[r2SCAN] fcc Al(111) with one adsorbed Al atom per cell, 111 Å² surface cell: average adsorbate–substrate Al–Al bond length = 2.67 Å